Calculated properties

AlGaNP [P3m1], neutral gallium monovacancy, 36-atom supercell | DFT-PBE (remark: doubtful: the moment doesn't fit the electron count, so bands are partly filled on this k-mesh) | theoretical gap between the highest occupied and lowest unoccupied levels: 0.000 eV